DFT results

Compound; Space group; Case; Theory; εzz (z normal to the (0001) plane) [%]
trigonal Zn8S5Se3; P3m1; biaxial ε∥ = -2%, (0001) plane; r2SCAN meta-GGA; 1.217
trigonal CsBiRe2O8; P-3m1; biaxial ε∥ = -3%, (0001) plane; r2SCAN meta-GGA; 4.218